Nb6Mo5Ge in C2/m by DFT-r2SCAN => lattice parameter a 7.903 Å, unit-cell parameter b 13.64 Å, c 4.538 Å
Ti2MoCo in P4/mmm by LAK => density of states within about 0.4 eV of the Fermi energy 0.790 states/eV per atom, spin polarization near the Fermi level -2.13 %, largest atomic spin magnetic moment 1.423 μB
CoNi3Al4 in Pmmm, Au on the Ni site (site 2 of 2), 1 in every 12 substituted by PBEsol+DMFT => maximum long-time d-shell magnetic moment in the paramagnetic phase 0.265 μB, largest equal-time local magnetic moment of any d shell 1.345 μB
NaPSe3 in P-1, neutral Se vacancy (site 2 of 3), 30-atom supercell, elemental reference states by DFT-HSE06 (remark: doubtful: it includes the strain energy of another functional's geometry) => defect formation enthalpy ΔHf 0.60 eV